DFT results

With r2SCAN, we obtain for A15 V3Ge (Pm-3n) a lattice constant a of 4.740 Å, a density of 7.031 g/cm³, a mean distance to the nearest neighbour of 2.440 Å and a mean distance from Ge to its 12 nearest neighbours of 2.650 Å. As measured, it has a = 4.76 Å (beta-W type (A15)).